Within HISS, the RbCuCl3(100) surface (I4/mmm) (10.2 Å slab) is found to have a computed lowest direct bandgap of 0.570 eV.